Calculated properties

| formula | symmetry | functional | result |
|---|---|---|---|
| Au₂GaYZn₂ | No. 164 | DFT (r2SCAN) | worst-axis ρ0λ 13.7 ×10⁻¹⁶ Ω m² |
| HoCdRhO4 | Imma | DFT (r2SCAN) | average electron effective mass 0.49 m₀ |
| AlAu₆Ba | No. 166 | DFT (r2SCAN) | volume-normalised absorption cross-section of a small spherical particle in water over 400–700 nm 21 μm²/μm³; volume-normalised absorption cross-section of a small spherical particle in water over 700–1350 nm 5.7 μm²/μm³ |
| CdCl₈SnSr₂ | No. 10 | r2SCAN+rVV10 shifted to the HSE06 gap | refractive index in the long-wavelength limit 1.82; ε∞ 3.30; refractive index n (λ = 589 nm) 1.86; birefringence Δn at long wavelengths 0.069; birefringence at 589 nm 0.074; Abbe number Vd 25 |